First-principles data

## CdZnCl4 (P2/m)
HSE06+D3 results
E_form: -1.3 eV per atom